{"formula": "Mo(111) slab with a single Al-for-Mo substitution at 0.7 Å depth", "xc": "RPBE on rescaled rev-vdW-DF2 geometries", "remark": "the same calculation in rev-vdW-DF2 missed its lab check on pure metals", "Al-for-Mo substitution energy vs. solid aluminum and molybdenum [eV]": -0.70, "impurity segregation energy, E(this site) − E(same site type 5.2 Å deep) [eV]": -0.60}
{"formula": "Mo substituting for one Al atom in the top layer of Al/Co-terminated CoAl(110)", "xc": "RPBE on rescaled rev-vdW-DF2 geometries", "remark": "the same calculation in rev-vdW-DF2 missed its lab check on pure metals", "Mo-for-Al substitution energy vs. solid molybdenum and aluminum [eV]": 1.45, "impurity segregation energy, E(this site) − E(same site type 4.1 Å deep) [eV]": -0.18}
{"formula": "one As atom filling a single W vacancy 5.1 Å beneath the Si-terminated (112) facet of tetragonal-phase WSi2", "xc": "rev-vdW-DF2", "remark": "this method missed its lab check on pure metals", "ΔE_sub (As from AsH3(g) − 3/2 H2(g), W to W(s)) [eV]": 3.35}
{"formula": "C substituting for one Al atom in the outermost atomic layer of Al-terminated Al3Ti(110)", "case": "C displaced from the lattice site after relaxation", "xc": "RPBE on rescaled rev-vdW-DF2 geometries", "remark": "the same calculation in rev-vdW-DF2 missed its lab check on pure metals", "substitutional incorporation energy (C supplied by gaseous CH4 minus 2 H2, displaced Al going to crystalline Al) [eV]": 3.36, "impurity segregation energy, E(this site) − E(same site type 5.4 Å deep) [eV]": -0.40}
{"formula": "one Ni-for-Si substitution 0.4 Å deep in NbSi2(10-12) with Si termination", "case": "Ni displaced from the lattice site after relaxation", "xc": "rev-vdW-DF2", "remark": "this method missed its lab check on pure metals", "substitution energy relative to bulk Si and ferromagnetic bulk Ni [eV]": 1.21, "impurity segregation energy, E(this site) − E(same site type 4.1 Å deep) [eV]": -0.07}
{"formula": "Si in place of one Al atom 5.7 Å below the Al-terminated NiAl(100) surface", "xc": "r2SCAN+rVV10 on rescaled rev-vdW-DF2 geometries", "remark": "the same calculation in rev-vdW-DF2 missed its lab check on pure metals; the clean slab may be magnetic", "Si-for-Al substitution energy vs. solid silicon and aluminum [eV]": 0.37}
{"formula": "H in place of one Si atom 3.0 Å below the Si-terminated NiSi2(111) surface", "case": "H sits at the side of the vacancy, whose formation is included", "xc": "BEEF-vdW on rescaled rev-vdW-DF2 geometries", "remark": "the same calculation in rev-vdW-DF2 missed its lab check on pure metals", "substitution energy (H taken from gaseous ½ H2, Si returned to solid Si) [eV]": 1.11, "impurity segregation energy, E(this site) − E(same site type 4.6 Å deep) [eV]": -0.06}
{"formula": "Ga in place of one Ta atom 2.2 Å below the Ta(110) surface", "xc": "r2SCAN+rVV10 on rescaled rev-vdW-DF2 geometries", "remark": "the same calculation in rev-vdW-DF2 missed its lab check on pure metals", "ΔE_sub (Ga from GaH3(g) − 3/2 H2(g), Ta to Ta(s)) [eV]": -1.60, "impurity segregation energy, E(this site) − E(same site type 4.6 Å deep) [eV]": 0.34}
{"formula": "substitutional S at the Si site 4.9 Å below the Ni/Si-terminated NiSi(111) surface", "case": "axes chosen so that b < a < c", "xc": "r2SCAN+rVV10 on rescaled rev-vdW-DF2 geometries", "remark": "the same calculation in rev-vdW-DF2 missed its lab check on pure metals", "substitution energy of S for Si (S referenced to gas-phase H2S minus H2, Si to solid Si) [eV]": 1.01}
{"formula": "Hf in place of one Ru atom in the top plane of the Ru(0001) surface", "xc": "RPBE on rescaled rev-vdW-DF2 geometries", "remark": "the same calculation in rev-vdW-DF2 missed its lab check on pure metals", "Hf-for-Ru substitution energy vs. solid hafnium and ruthenium [eV]": -1.46, "impurity segregation energy, E(this site) − E(same site type 4.2 Å deep) [eV]": -0.96}
{"formula": "one sulfur atom incorporated on the iridium sublattice of IrSi at 0.6 Å below the silicon-terminated (011) face", "case": "b < a < c setting, S relaxes off-site", "xc": "BEEF-vdW on rescaled rev-vdW-DF2 geometries", "remark": "the same calculation in rev-vdW-DF2 missed its lab check on pure metals", "substitution energy of S for Ir (S referenced to gas-phase H2S minus H2, Ir to solid Ir) [eV]": 0.46}
{"formula": "single In-for-Rh substitution in the uppermost atomic plane of Rh(111)", "xc": "rev-vdW-DF2", "remark": "this method missed its lab check on pure metals", "ΔE_sub (In from InH3(g) − 3/2 H2(g), Rh to Rh(s)) [eV]": -3.71, "impurity segregation energy, E(this site) − E(same site type 4.3 Å deep) [eV]": -1.57}
{"formula": "one substitutional ruthenium atom on the molybdenum sublattice 1.2 Å below the hexagonal MoSi2(10-11) surface terminated by silicon", "xc": "RPBE on rescaled rev-vdW-DF2 geometries", "remark": "the same calculation in rev-vdW-DF2 missed its lab check on pure metals", "Ru-for-Mo substitution energy vs. solid ruthenium and molybdenum [eV]": -0.37, "impurity segregation energy, E(this site) − E(same site type 4.6 Å deep) [eV]": -0.51}
{"formula": "one Sn atom replacing one Si atom 3.1 Å under the Si-terminated (111) face of TiSi2 in the C54 structure", "case": "cell edges a₀ < b₀ < c₀", "xc": "BEEF-vdW on rescaled rev-vdW-DF2 geometries", "remark": "the same calculation in rev-vdW-DF2 missed its lab check on pure metals; the clean surface is partly reconstructed", "substitutional defect formation energy with chemical potentials from solid α-Sn and solid Si [eV]": 1.43, "impurity segregation energy, E(this site) − E(same site type 4.4 Å deep) [eV]": -0.09}
{"formula": "Ti at an Ru site in a-Ru80P20", "case": "site-averaged", "xc": "RPBE on r2SCAN geometries", "remark": "not checked against measurements; a learned potential made the glass", "substitutional formation energy referenced to bulk Ti and bulk Ru [eV]": -1.71}
{"formula": "substitutional N at the Ti site 0.8 Å below the Si/Ti-terminated TiSi(210) surface", "case": "axes b < c < a, N relaxes off the site", "xc": "BEEF-vdW on rescaled rev-vdW-DF2 geometries", "remark": "the same calculation in rev-vdW-DF2 missed its lab check on pure metals", "ΔE_sub (N from NH3(g) − 3/2 H2(g), Ti to Ti(s)) [eV]": 3.36, "impurity segregation energy, E(this site) − E(same site type 5.1 Å deep) [eV]": -0.72}
{"formula": "Cu(110) slab with a single Ga-for-Cu substitution at 2.5 Å depth", "xc": "rev-vdW-DF2", "remark": "this method missed its lab check on pure metals", "ΔE_sub (Ga from GaH3(g) − 3/2 H2(g), Cu to Cu(s)) [eV]": -1.84, "impurity segregation energy, E(this site) − E(same site type 3.7 Å deep) [eV]": -0.01}
{"formula": "substitutional Ta at the Sc site 4.9 Å below the Al/Sc-terminated Al3Sc(111) surface", "xc": "r2SCAN+rVV10 on rescaled rev-vdW-DF2 geometries", "remark": "the same calculation in rev-vdW-DF2 missed its lab check on pure metals", "Ta-for-Sc substitution energy vs. solid tantalum and scandium [eV]": 0.87}
{"formula": "Cu in place of one Ir atom 3.8 Å below the Ir(100) surface", "xc": "RPBE on rescaled rev-vdW-DF2 geometries", "remark": "the same calculation in rev-vdW-DF2 missed its lab check on pure metals; the real surface reconstructs, unlike this one", "Cu-for-Ir substitution energy vs. solid copper and iridium [eV]": 0.46}
{"formula": "W(100) slab with a single As-for-W substitution at 1.5 Å depth", "case": "As displaced from the lattice site after relaxation", "xc": "rev-vdW-DF2", "remark": "this method missed its lab check on pure metals; metastable, as the impurity lies over 1 eV lower away from the site", "ΔE_sub (As from AsH3(g) − 3/2 H2(g), W to W(s)) [eV]": 0.40, "impurity segregation energy, E(this site) − E(same site type 4.6 Å deep) [eV]": -0.86}
{"formula": "Zn in place of one Ir atom 0.3 Å below the Al/Ir-terminated IrAl(110) surface", "xc": "r2SCAN+rVV10 on rescaled rev-vdW-DF2 geometries", "remark": "the same calculation in rev-vdW-DF2 missed its lab check on pure metals", "Zn-for-Ir substitution energy vs. solid zinc and iridium [eV]": 0.69, "impurity segregation energy, E(this site) − E(same site type 4.4 Å deep) [eV]": -1.44}
{"formula": "Ag in place of one Pd atom 1.9 Å below the Pd(100) surface", "xc": "RPBE on rescaled rev-vdW-DF2 geometries", "remark": "the same calculation in rev-vdW-DF2 missed its lab check on pure metals", "Ag-for-Pd substitution energy vs. solid silver and palladium [eV]": -0.04, "impurity segregation energy, E(this site) − E(same site type 3.9 Å deep) [eV]": -0.03}
{"formula": "Zn at an Ta site in a-Ta4N5", "case": "site-averaged", "xc": "PBEsol on r2SCAN geometries", "remark": "not checked against measurements; a learned potential made the glass", "substitutional formation energy referenced to bulk Zn and bulk Ta [eV]": 2.15}
{"formula": "substitutional Ti at the Rh site 2.3 Å below the Al/Rh-terminated RhAl(110) surface", "xc": "r2SCAN+rVV10 on rescaled rev-vdW-DF2 geometries", "remark": "the same calculation in rev-vdW-DF2 missed its lab check on pure metals", "Ti-for-Rh substitution energy vs. solid titanium and rhodium [eV]": 1.51, "impurity segregation energy, E(this site) − E(same site type 4.3 Å deep) [eV]": -1.03}